Formula & Symmetry & Case & Theory & Remark & Germanium-73 hyperfine tensor eigenvalue closest to zero [MHz] & ⁷³Ge principal hyperfine coupling constant of intermediate magnitude [MHz] & ⁷³Ge principal hyperfine coupling constant (largest in magnitude) [MHz] \\
\hline
diamond-cubic Ge & Fd-3m & interstitial Ti, at the measured lattice, charge +2, spin 1, about C3v symmetry, nucleus: Ge with 4 Ge at 2.44 to 2.45 Å, 5.02 Å from the atom with the most spin, mean of 3 alike & HSE06 hybrid DFT & the isotropic part lacks core polarization & -7.02 & -7.07 & -7.53 \\
rutile germanium dioxide & - & Mo incorporated on the Ge sublattice, charge 0, spin 1, about D2h symmetry, nucleus: Ge with 6 O at 1.86 to 1.91 Å, 3.47 Å from the atom with the most spin, mean of 4 alike & HSE06 hybrid DFT & the isotropic part lacks core polarization & -5.98 & -6.01 & -6.75 \\